{"compound": "Cd4HgS4Se", "space_group": "Cm", "system": "(010) surface, 8.3 Å film", "method": "hybrid DFT (HSE06)", "theoretical bandgap [eV]": 2.3}
{"compound": "CoNi2Cu3Al6", "space_group": "Cmmm", "system": "Au substituting for Ni, 1 in 4", "method": "hybrid DFT (HSE06)", "N(E) within ~0.4 eV of EF [states/eV per atom]": 0.157, "spin polarization near the Fermi level [%]": -9.62}
{"compound": "Cu3BaO4", "space_group": "Cmmm", "system": "point defect Al_{Cu} (site 2 of 2), on 1 of 12 sublattice sites", "method": "DFT (r2SCAN)", "remark": "doubtful: it includes the strain energy of another functional's geometry", "substitutional energy [eV]": -5.6}
{"compound": "ordered Cd0.4Hg0.4Zn0.2Se", "space_group": "I-4m2", "method": "HISS", "theoretical min. direct gap [eV]": 1.091}